Calculated properties

wurtzite GaN (P63mc), Ca on Ga's site next to Fe on Ga's site, charge -1, spin 5/2, about Cs symmetry
functional: PBEsol on HSE06 geometries
spin population summed over all Ca atoms: 0.02 electrons
spin population summed over all Fe atoms: 3.77 electrons
spin population summed over all Ga atoms: 0.18 electrons
spin population summed over all N atoms: 1.03 electrons

m-hafnia, N–Ca defect pair (N<sub>O</sub>–Ca<sub>Hf</sub>), charge +2, spin 1/2, on the O site with 3 Hf at a mean 2.08 Å, about C1 symmetry
functional: PBEsol on HSE06 geometries
spin population summed over all Ca atoms: 0.00 electrons
spin population summed over all Hf atoms: 0.04 electrons
spin population summed over all N atoms: 0.55 electrons
spin population summed over all O atoms: 0.40 electrons